Calculated properties

| Formula | System | Functional | Remark | Bader charge of the reacting Mo atom at the transition state [e] | Bader charge of the reacting N atom at the transition state [e] | Bader charge of the reacting O atom at the transition state [e] |
|---|---|---|---|---|---|---|
| clean Mo(110) | reaction Mo(MeCp)(CO)2(NO) → O* + C8H7MoNO2* (Mo(MeCp)(CO)2(NO) = dicarbonyl(methylcyclopentadienyl)(nitrosyl)molybdenum) at a full inhibitor layer of (dimethylamino)trimethylsilane (bound by SiMe3(NMe2) → SiC5H14N* + ½ H2; 2.0 per nm²), less one molecule per cell,, 1.54 nm² periodic slab model | r2SCAN+rVV10 | an unconfirmed saddle | 0.49 | -0.95 | -0.79 |